Relaxed structures from a DFT study of Ta(CH3)Cl2 adsorbed on N-terminated ε-TaN(10-11)

They can include metastable forms and reference structures, such as a clean host or a free molecule. Learned potentials proposed many of the starting structures, and made any amorphous part.

A slab (CCl2H3N48Ta49), relaxed in rev-vdW-DF2 with the first 56 atoms held:
103
Lattice="10.7408 0 0 0 10.4199 0 0 0 25" pbc="T T F"
N 3.712 1.023 6
N 9.083 3.628 6
N 3.712 6.233 6
N 9.083 8.838 6
Ta 5.541 0 6.553
Ta 0.17 2.605 6.553
Ta 5.541 5.21 6.553
Ta 0.17 7.815 6.553
Ta 2.224 0 6.961
N 7.594 0.559 6.961
Ta 7.594 2.605 6.961
N 2.224 3.164 6.961
Ta 2.224 5.21 6.961
N 7.594 5.769 6.961
Ta 7.594 7.815 6.961
N 2.224 8.374 6.961
Ta 9.648 0 7.369
Ta 4.277 2.605 7.369
Ta 9.648 5.21 7.369
Ta 4.277 7.815 7.369
N 0.735 1.023 7.922
N 6.106 3.628 7.922
N 0.735 6.233 7.922
N 6.106 8.838 7.922
N 5.292 1.023 8.447
N 10.662 3.628 8.447
N 5.292 6.233 8.447
N 10.662 8.838 8.447
Ta 7.12 0 9
Ta 1.75 2.605 9
Ta 7.12 5.21 9
Ta 1.75 7.815 9
Ta 3.803 0 9.408
N 9.174 0.559 9.408
Ta 9.174 2.605 9.408
N 3.803 3.164 9.408
Ta 3.803 5.21 9.408
N 9.174 5.769 9.408
Ta 9.174 7.815 9.408
N 3.803 8.374 9.408
Ta 0.486 0 9.816
Ta 5.857 2.605 9.816
Ta 0.486 5.21 9.816
Ta 5.857 7.815 9.816
N 2.315 1.023 10.369
N 7.685 3.628 10.369
N 2.315 6.233 10.369
N 7.685 8.838 10.369
N 6.872 1.023 10.894
N 1.501 3.628 10.894
N 6.872 6.233 10.894
N 1.501 8.838 10.894
Ta 8.7 0 11.447
Ta 3.33 2.605 11.447
Ta 8.7 5.21 11.447
Ta 3.33 7.815 11.447
Ta 5.4 5.184 11.848
N 5.38 8.366 11.847
N 0.009 0.551 11.864
Ta 0.023 2.592 11.858
N 5.386 3.144 11.862
N 0.014 5.765 11.851
Ta 0.025 7.804 11.854
Ta 5.377 10.411 11.86
Ta 7.44 2.608 12.262
Ta 2.074 5.209 12.262
Ta 7.433 7.813 12.262
Ta 2.058 10.418 12.294
N 3.877 1.021 12.809
N 9.273 3.635 12.782
N 3.919 6.216 12.785
N 9.272 8.837 12.793
N 3.046 3.609 13.323
N 8.424 6.225 13.325
N 3.067 8.8 13.333
N 8.404 1.006 13.393
Ta 4.975 2.582 13.932
Ta 10.339 5.225 13.929
Ta 4.99 7.79 13.916
Ta 10.287 10.408 13.904
Ta 6.835 10.385 14.247
Ta 1.51 2.659 14.287
N 6.977 3.199 14.315
Ta 6.89 5.212 14.267
N 1.659 5.768 14.33
Ta 1.55 7.779 14.289
N 7.009 8.373 14.338
N 1.588 0.608 14.437
Ta 9.032 2.728 14.625
Ta 3.729 5.236 14.597
Ta 9.101 7.824 14.585
Ta 3.693 10.34 14.688
N 5.393 0.965 15.136
N 0.022 3.614 15.15
N 5.381 6.171 15.163
N 0.015 8.773 15.302
Cl 9.597 0.945 16.304
Ta 1.265 10.002 16.274
H 4.405 9.605 16.579
C 3.405 9.9 17.006
H 3.187 9.006 17.612
H 3.583 0.332 17.686
Cl 0.661 9.663 18.529

A slab (CCl2H3N48Ta49), relaxed in rev-vdW-DF2 with the first 56 atoms held:
103
Lattice="10.7408 0 0 0 10.4199 0 0 0 25" pbc="T T F"
N 3.712 1.023 6
N 9.083 3.628 6
N 3.712 6.233 6
N 9.083 8.838 6
Ta 5.541 0 6.553
Ta 0.17 2.605 6.553
Ta 5.541 5.21 6.553
Ta 0.17 7.815 6.553
Ta 2.224 0 6.961
N 7.594 0.559 6.961
Ta 7.594 2.605 6.961
N 2.224 3.164 6.961
Ta 2.224 5.21 6.961
N 7.594 5.769 6.961
Ta 7.594 7.815 6.961
N 2.224 8.374 6.961
Ta 9.648 0 7.369
Ta 4.277 2.605 7.369
Ta 9.648 5.21 7.369
Ta 4.277 7.815 7.369
N 0.735 1.023 7.922
N 6.106 3.628 7.922
N 0.735 6.233 7.922
N 6.106 8.838 7.922
N 5.292 1.023 8.447
N 10.662 3.628 8.447
N 5.292 6.233 8.447
N 10.662 8.838 8.447
Ta 7.12 0 9
Ta 1.75 2.605 9
Ta 7.12 5.21 9
Ta 1.75 7.815 9
Ta 3.803 0 9.408
N 9.174 0.559 9.408
Ta 9.174 2.605 9.408
N 3.803 3.164 9.408
Ta 3.803 5.21 9.408
N 9.174 5.769 9.408
Ta 9.174 7.815 9.408
N 3.803 8.374 9.408
Ta 0.486 0 9.816
Ta 5.857 2.605 9.816
Ta 0.486 5.21 9.816
Ta 5.857 7.815 9.816
N 2.315 1.023 10.369
N 7.685 3.628 10.369
N 2.315 6.233 10.369
N 7.685 8.838 10.369
N 6.872 1.023 10.894
N 1.501 3.628 10.894
N 6.872 6.233 10.894
N 1.501 8.838 10.894
Ta 8.7 0 11.447
Ta 3.33 2.605 11.447
Ta 8.7 5.21 11.447
Ta 3.33 7.815 11.447
N 5.386 3.177 11.817
Ta 0.018 7.805 11.849
N 0.01 0.551 11.854
Ta 0.021 2.592 11.85
Ta 5.387 5.206 11.86
N 0.017 5.763 11.864
N 5.381 8.369 11.865
Ta 5.389 10.41 11.867
Ta 7.438 2.597 12.255
Ta 2.073 5.218 12.276
Ta 7.438 7.81 12.263
Ta 2.069 10.416 12.265
N 3.903 1.027 12.82
N 9.279 3.623 12.795
N 3.895 6.236 12.816
N 9.27 8.831 12.787
N 8.405 0.988 13.34
N 8.416 6.21 13.334
N 3.037 3.606 13.351
N 3.038 8.816 13.354
Ta 10.32 0.012 13.925
Ta 4.969 2.631 13.882
Ta 10.356 5.228 13.941
Ta 4.973 7.816 13.941
N 1.583 0.581 14.274
Ta 1.494 2.58 14.287
N 7 3.179 14.285
Ta 6.886 5.194 14.269
N 1.622 5.827 14.302
Ta 1.489 7.828 14.277
N 6.998 8.4 14.313
Ta 6.868 10.404 14.277
Ta 9.085 2.639 14.598
Ta 9.089 7.853 14.597
Ta 3.646 0.021 14.657
Ta 3.724 5.192 14.659
N 10.732 3.57 15.152
N 5.389 6.165 15.152
N 10.73 8.809 15.164
N 5.426 1.012 15.308
Ta 4.423 2.235 16.514
H 2.753 9.958 16.503
Cl 2.865 4.156 16.864
C 3.106 0.522 17.005
H 2.143 0.927 17.361
Cl 6.224 2.978 17.777
H 3.662 0.109 17.871

A slab (CCl2H3N48Ta49), relaxed in rev-vdW-DF2 with the first 56 atoms held:
103
Lattice="10.7408 0 0 0 10.4199 0 0 0 25" pbc="T T F"
N 3.712 1.023 6
N 9.083 3.628 6
N 3.712 6.233 6
N 9.083 8.838 6
Ta 5.541 0 6.553
Ta 0.17 2.605 6.553
Ta 5.541 5.21 6.553
Ta 0.17 7.815 6.553
Ta 2.224 0 6.961
N 7.594 0.559 6.961
Ta 7.594 2.605 6.961
N 2.224 3.164 6.961
Ta 2.224 5.21 6.961
N 7.594 5.769 6.961
Ta 7.594 7.815 6.961
N 2.224 8.374 6.961
Ta 9.648 0 7.369
Ta 4.277 2.605 7.369
Ta 9.648 5.21 7.369
Ta 4.277 7.815 7.369
N 0.735 1.023 7.922
N 6.106 3.628 7.922
N 0.735 6.233 7.922
N 6.106 8.838 7.922
N 5.292 1.023 8.447
N 10.662 3.628 8.447
N 5.292 6.233 8.447
N 10.662 8.838 8.447
Ta 7.12 0 9
Ta 1.75 2.605 9
Ta 7.12 5.21 9
Ta 1.75 7.815 9
Ta 3.803 0 9.408
N 9.174 0.559 9.408
Ta 9.174 2.605 9.408
N 3.803 3.164 9.408
Ta 3.803 5.21 9.408
N 9.174 5.769 9.408
Ta 9.174 7.815 9.408
N 3.803 8.374 9.408
Ta 0.486 0 9.816
Ta 5.857 2.605 9.816
Ta 0.486 5.21 9.816
Ta 5.857 7.815 9.816
N 2.315 1.023 10.369
N 7.685 3.628 10.369
N 2.315 6.233 10.369
N 7.685 8.838 10.369
N 6.872 1.023 10.894
N 1.501 3.628 10.894
N 6.872 6.233 10.894
N 1.501 8.838 10.894
Ta 8.7 0 11.447
Ta 3.33 2.605 11.447
Ta 8.7 5.21 11.447
Ta 3.33 7.815 11.447
Ta 0.028 2.577 11.849
N 0.011 5.758 11.844
N 5.396 8.387 11.845
Ta 5.39 0 11.855
N 0.007 0.539 11.859
N 5.386 3.167 11.853
Ta 5.392 5.211 11.859
Ta 0.016 7.801 11.853
Ta 2.059 0.002 12.265
Ta 7.441 2.597 12.27
Ta 2.066 5.205 12.265
Ta 7.449 7.813 12.279
N 3.892 1.025 12.8
N 9.284 3.609 12.787
N 3.895 6.242 12.79
N 9.269 8.829 12.796
N 8.438 6.183 13.338
N 3.038 8.829 13.338
N 8.388 0.977 13.359
N 3.054 3.621 13.35
Ta 4.98 2.641 13.93
Ta 10.367 5.19 13.907
Ta 4.933 7.873 13.887
Ta 10.348 10.392 13.937
N 1.621 0.579 14.318
Ta 1.502 2.593 14.265
N 7.029 3.195 14.327
Ta 6.887 5.207 14.282
N 1.64 5.782 14.336
Ta 1.487 7.799 14.258
N 7.014 8.375 14.328
Ta 6.866 0.03 14.385
Ta 3.708 0.054 14.598
Ta 9.101 2.626 14.592
Ta 3.728 5.291 14.591
Ta 9.077 7.721 14.684
N 5.31 1.056 15.148
N 0.017 8.771 15.144
N 0.013 3.571 15.154
N 5.388 6.269 15.279
Ta 6.547 7.61 16.262
H 9.617 6.779 16.495
Cl 7.063 9.985 16.948
C 8.72 7.303 16.966
H 8.372 6.476 17.608
H 9.101 8.116 17.603
Cl 5.647 7.054 18.356

A slab (CCl2H3N48Ta49), relaxed in rev-vdW-DF2 with the first 56 atoms held:
103
Lattice="10.7408 0 0 0 10.4199 0 0 0 25" pbc="T T F"
N 3.712 1.023 6
N 9.083 3.628 6
N 3.712 6.233 6
N 9.083 8.838 6
Ta 5.541 0 6.553
Ta 0.17 2.605 6.553
Ta 5.541 5.21 6.553
Ta 0.17 7.815 6.553
Ta 2.224 0 6.961
N 7.594 0.559 6.961
Ta 7.594 2.605 6.961
N 2.224 3.164 6.961
Ta 2.224 5.21 6.961
N 7.594 5.769 6.961
Ta 7.594 7.815 6.961
N 2.224 8.374 6.961
Ta 9.648 0 7.369
Ta 4.277 2.605 7.369
Ta 9.648 5.21 7.369
Ta 4.277 7.815 7.369
N 0.735 1.023 7.922
N 6.106 3.628 7.922
N 0.735 6.233 7.922
N 6.106 8.838 7.922
N 5.292 1.023 8.447
N 10.662 3.628 8.447
N 5.292 6.233 8.447
N 10.662 8.838 8.447
Ta 7.12 0 9
Ta 1.75 2.605 9
Ta 7.12 5.21 9
Ta 1.75 7.815 9
Ta 3.803 0 9.408
N 9.174 0.559 9.408
Ta 9.174 2.605 9.408
N 3.803 3.164 9.408
Ta 3.803 5.21 9.408
N 9.174 5.769 9.408
Ta 9.174 7.815 9.408
N 3.803 8.374 9.408
Ta 0.486 0 9.816
Ta 5.857 2.605 9.816
Ta 0.486 5.21 9.816
Ta 5.857 7.815 9.816
N 2.315 1.023 10.369
N 7.685 3.628 10.369
N 2.315 6.233 10.369
N 7.685 8.838 10.369
N 6.872 1.023 10.894
N 1.501 3.628 10.894
N 6.872 6.233 10.894
N 1.501 8.838 10.894
Ta 8.7 0 11.447
Ta 3.33 2.605 11.447
Ta 8.7 5.21 11.447
Ta 3.33 7.815 11.447
Ta 0.027 2.581 11.847
N 0.007 5.759 11.847
N 0.017 0.54 11.858
N 5.384 3.162 11.851
Ta 5.396 5.199 11.853
Ta 0.008 7.803 11.858
N 5.38 8.366 11.869
Ta 5.394 10.406 11.859
Ta 2.072 0.005 12.26
Ta 7.445 2.603 12.26
Ta 2.058 5.207 12.256
Ta 7.427 7.816 12.308
N 3.905 1.03 12.782
N 9.286 3.612 12.785
N 3.898 6.228 12.792
N 9.253 8.832 12.818
N 8.422 1.007 13.319
N 3.046 3.616 13.314
N 8.431 6.201 13.341
N 3.035 8.826 13.389
Ta 4.964 2.62 13.928
Ta 10.352 5.189 13.92
Ta 4.903 7.806 13.914
Ta 10.36 10.404 13.925
Ta 1.481 7.769 14.24
Ta 6.877 0.07 14.279
N 1.616 0.6 14.313
Ta 1.514 2.611 14.267
N 7.025 3.159 14.328
Ta 6.929 5.168 14.301
N 1.626 5.752 14.335
N 6.954 8.459 14.478
Ta 3.669 0.119 14.625
Ta 9.096 2.632 14.595
Ta 3.703 5.207 14.575
Ta 9.085 7.759 14.694
N 0.062 8.789 15.112
N 5.389 1.017 15.155
N 0.008 3.565 15.163
N 5.339 6.149 15.308
Ta 6.576 7.319 16.279
Cl 4.259 8.761 16.33
Cl 8.822 7.787 17.174
C 6.083 7 18.383
H 5.006 6.84 18.558
H 6.612 6.067 18.668
H 6.427 7.779 19.082

A slab (CCl2H3N48Ta49), relaxed in rev-vdW-DF2 with the first 56 atoms held:
103
Lattice="10.7408 0 0 0 10.4199 0 0 0 25" pbc="T T F"
N 3.712 1.023 6
N 9.083 3.628 6
N 3.712 6.233 6
N 9.083 8.838 6
Ta 5.541 0 6.553
Ta 0.17 2.605 6.553
Ta 5.541 5.21 6.553
Ta 0.17 7.815 6.553
Ta 2.224 0 6.961
N 7.594 0.559 6.961
Ta 7.594 2.605 6.961
N 2.224 3.164 6.961
Ta 2.224 5.21 6.961
N 7.594 5.769 6.961
Ta 7.594 7.815 6.961
N 2.224 8.374 6.961
Ta 9.648 0 7.369
Ta 4.277 2.605 7.369
Ta 9.648 5.21 7.369
Ta 4.277 7.815 7.369
N 0.735 1.023 7.922
N 6.106 3.628 7.922
N 0.735 6.233 7.922
N 6.106 8.838 7.922
N 5.292 1.023 8.447
N 10.662 3.628 8.447
N 5.292 6.233 8.447
N 10.662 8.838 8.447
Ta 7.12 0 9
Ta 1.75 2.605 9
Ta 7.12 5.21 9
Ta 1.75 7.815 9
Ta 3.803 0 9.408
N 9.174 0.559 9.408
Ta 9.174 2.605 9.408
N 3.803 3.164 9.408
Ta 3.803 5.21 9.408
N 9.174 5.769 9.408
Ta 9.174 7.815 9.408
N 3.803 8.374 9.408
Ta 0.486 0 9.816
Ta 5.857 2.605 9.816
Ta 0.486 5.21 9.816
Ta 5.857 7.815 9.816
N 2.315 1.023 10.369
N 7.685 3.628 10.369
N 2.315 6.233 10.369
N 7.685 8.838 10.369
N 6.872 1.023 10.894
N 1.501 3.628 10.894
N 6.872 6.233 10.894
N 1.501 8.838 10.894
Ta 8.7 0 11.447
Ta 3.33 2.605 11.447
Ta 8.7 5.21 11.447
Ta 3.33 7.815 11.447
N 0.015 0.572 11.818
Ta 5.39 5.198 11.849
Ta 5.39 10.407 11.849
Ta 0.017 2.602 11.857
N 5.388 3.156 11.863
N 0.011 5.766 11.864
Ta 0.018 7.808 11.867
N 5.38 8.365 11.854
Ta 7.446 2.615 12.276
Ta 2.067 5.208 12.263
Ta 7.44 7.811 12.265
Ta 2.066 10.411 12.256
N 3.907 1.02 12.794
N 9.268 3.631 12.816
N 3.899 6.226 12.788
N 9.269 8.841 12.826
N 8.407 1.004 13.348
N 3.046 3.607 13.332
N 3.032 8.8 13.345
N 8.412 6.212 13.36
Ta 10.334 0.027 13.897
Ta 4.986 2.622 13.938
Ta 10.35 5.211 13.939
Ta 4.953 7.826 13.925
N 1.63 0.575 14.277
Ta 1.514 2.589 14.26
N 6.996 3.216 14.308
Ta 6.852 5.216 14.273
N 1.63 5.803 14.317
Ta 1.476 7.811 14.283
N 6.958 8.393 14.27
Ta 6.86 10.393 14.269
Ta 3.719 0.03 14.597
Ta 3.717 5.245 14.595
Ta 9.095 2.59 14.666
Ta 9.026 7.82 14.653
N 5.37 0.962 15.148
N 0.027 3.564 15.148
N 5.357 6.198 15.161
N 0.036 8.831 15.324
Ta 9.807 10.162 16.528
H 1.807 10.414 16.873
Cl 8.383 1.701 16.995
Cl 8.442 8.209 17.107
C 0.919 0.407 17.386
H 0.98 1.512 17.378
H 0.951 0.076 18.444
